DFT results

Task: estimate the transition-state theory on optB88-vdW//r2SCAN+rVV10 result for the reaction Ru(tmm)(CO)3 → Ru(tmm)(CO)2* + CO (Ru(tmm)(CO)3 = tricarbonyl(trimethylenemethane)ruthenium) at a full inhibitor layer of trimethoxy(propyl)silane (bound by Si(nPr)(OMe)3 + H* → SiC5H13O2* + CH4O; 2.0 per nm²), less one molecule per cell, on amorphous WO3 with an OH density of 4.1 nm⁻², as a model of native W oxide (1.46 nm² supercell, gas pressure 10 Pa) (remark: not checked against measurements; a structure isn't fully relaxed; from a constrained structure, not a true saddle; one patch of a glass that a learned potential made; with estimated vibrations).
Answer: common logarithm of the net per-site reaction rate in s⁻¹ at 150 °C, competition from other reactions ignored -14.1, common logarithm of the net per-site reaction rate in s⁻¹ at 250 °C, competition from other reactions ignored -11.6 and common logarithm of the net per-site reaction rate in s⁻¹ at 350 °C, competition from other reactions ignored -9.8

Q: What does PBEsol on r2SCAN geometries give for O on N's site at the prismatic stacking fault on (11-20) in AlN (space group P63mc) (with a shift of 1/2[1-101], charge +1) (remark: not checked against measurements)?
A: The segregation energy at the site closest to the fault plane (negative = bound) is -0.260 eV.

Task: estimate the rev-vdW-DF2//r2SCAN+rVV10 result for the reaction SiH2Cl2(g) → SiH2Cl* + Cl* (dissociative adsorption; SiH2Cl goes to the Si atom and Cl to the Ga atom) at the two atoms of one dimer (bare Si and bare Ga) on hydrogen-passivated (2×1) reconstruction of the silicon (001) surface, outside the reaction site (2.36 nm² supercell) (remark: not checked against measurements).
Answer: precursor-state adsorption energy before reaction (negative = bound) -0.43 eV and reaction energy from separated reactants to product -1.09 eV

Q: What does ωB97M-V/SMD//B3LYP-D4 give for the fourth intermediate in the aqueous cleavage of the Si-N bond of Si(NH2)3-NHSi(CH3)3 (a cluster model of SiCN) by acid hydrolysis with H3O⁺ (3 further explicit waters, etchant at 1 mol/L, associative path; at this point: adduct)?
A: The Si–N(leaving group) Wiberg bond index is 0.55, the charge of the central Si in Knizia's intrinsic atomic orbital scheme is 1.75 e, the IAO partial charge of the leaving nitrogen atom is -0.95 e and the Wiberg bond index (WBI) for the new Si-O bond is 0.80.

Q: What does r2SCAN + spin-orbit coupling give for D022 NbPd3 (space group I4/mmm) (r2SCAN structure)?
A: The resistivity–mean free path product for transport along a, constant-λ approximation is 11.7 ×10⁻¹⁶ Ω m², the ρ₀λ product along c (constant mean free path approximation) is 19.6 ×10⁻¹⁶ Ω m² and the ρλ product (constant mean free path, from the direction-averaged conductivity) is 13.5 ×10⁻¹⁶ Ω m².

Task: estimate the DFT-r2SCAN result for an O vacancy with added F near the interface of amorphous HfO2 on amorphous InGaZnO4 (0.0 Å into the amorphous HfO2 from interface 1) (remark: one site in one model; includes a wider rearrangement of the stack; a lower structure may be missing; not checked against measurements).
Answer: binding energy Eb referenced to an isolated F atom, positive for a bound state, for the Fermi level at the valence band maximum of amorphous InGaZnO4 2.99 eV, binding energy of F relative to a free F atom (positive if bound), Fermi level at midgap of amorphous InGaZnO4 3.75 eV and binding energy with respect to atomic F (positive = exothermic binding) at EF = EC of amorphous InGaZnO4 4.50 eV

Q: What does RPBE//r2SCAN+rVV10 give for the reaction ZnCl2(NMe3)2* + 2 H* (on O) → Zn vacancy holding 2 H + ZnCl2(NMe3)2(g) at a top Zn atom (originally bonded to 3 O) on bare wurtzite ZnO(10-10) (1.34 nm² cell) (remark: not checked against measurements; a state may be metastable)?
A: The desorption energy of the volatile etch product is 0.52 eV.

Task: estimate the optB88-vdW//rev-vdW-DF2 result for decomposition of adsorbed WO(OH)Cl2 to adsorbed WOCl2 and adsorbed OH on the W(110) surface (remark: the same calculation in rev-vdW-DF2 missed its lab check; further bonds break past the saddle).
Answer: activation energy (Ea) relative to the adsorbed reactant state 0.72 eV